Simulation summary

| Crystal | Symmetry | Case | Method | Calculated band gap Eg [eV] | expt. |
|---|---|---|---|---|---|
| BiSCl | Pnma | on the lattice of BiSBr | PBE0@PBE | 3.3 | unstrained BiSCl (SbSI type, Pnma): band gap 1.89 eV |